Calculated properties

We ran DFT (PBEsol) on YCrF6 in R-3 (remark: doubtful) and found that its hole effective mass (harmonic mean over directions) is 7.768 m_0.

We ran DFT (PBEsol) on ordered Rb0.5Li0.5IO3 in Pm and found that its hole effective mass (harmonic mean over directions) is 0.665 m_0, its Hill shear modulus is 14.03 GPa, its VRH-averaged elastic modulus E is 32.34 GPa, its Poisson's ratio (Voigt–Reuss–Hill average) is 0.153 and its v_L (polycrystal) is 2.936 km/s.

We ran WC on LiHfPtIn in F-43m and found that its hole effective mass (harmonic mean over directions) is 0.590 m_0.

When CaYAsS in R3m is calculated with DFT (r2SCAN), the hole effective mass (harmonic mean over directions) is 0.408 m_0.

We ran DFT (PBEsol) on ordered CdBe2S1.5Se1.5 in P3m1 and found that its hole effective mass (harmonic mean over directions) is 0.619 m_0, its Hill shear modulus is 34.69 GPa, its VRH-averaged elastic modulus E is 89.60 GPa, its C11 is 111.8 GPa and its C12 is 45.20 GPa.

When SrMgC4 in Cmmm is calculated with DFT (r2SCAN), the hole effective mass (harmonic mean over directions) is 1.364 m_0.

When ordered Mg0.5Hg0.5O in P6_3/mmc is calculated with MS0, the hole effective mass (harmonic mean over directions) is 1.463 m_0.

We ran PBEsol+D3 on BiPS2I2 in Pm and found that its hole effective mass (harmonic mean over directions) is 0.727 m_0.

We ran rVV10 on In6Te3SeS2 in P1 and found that its hole effective mass (harmonic mean over directions) is 0.239 m_0, its Hill shear modulus is 13.99 GPa, its VRH-averaged elastic modulus E is 35.47 GPa, its largest normal-mode wavenumber at the simulation cell's Brillouin-zone center is 234.1 1/cm, its energy relative to the composition-weighted average of In2TeSe and In2TeS in their Cm forms is -0.159 meV/atom and its Poisson's ratio (Voigt–Reuss–Hill average) is 0.267.

When RbNaMg2P2 in P4mm is calculated with DFT (LDA), the hole effective mass (harmonic mean over directions) is 0.685 m_0.

When Ba2SrAl2O6 in C2/m is calculated with DFT (r2SCAN) (remark: doubtful), the hole effective mass (harmonic mean over directions) is 2.786 m_0.

We ran MS2 on KLiSnS2 in C2/m and found that its hole effective mass (harmonic mean over directions) is 1.986 m_0.

When MnPSe in Pmn2_1 is calculated with DFT (PBEsol) (remark: doubtful: the gap is so narrow that the bands may be inverted), the hole effective mass (harmonic mean over directions) is 1.277 m_0.

We ran DFT (LDA) on Mg2CuGaS4 in I-42m and found that its hole effective mass (harmonic mean over directions) is 0.718 m_0.

When YSc2InN4 in P4mm is calculated with DFT (r2SCAN), the hole effective mass (harmonic mean over directions) is 0.415 m_0.

We ran DFT (r2SCAN) on Sc2Te3 in P21/m and found that its hole effective mass (harmonic mean over directions) is 0.244 m_0.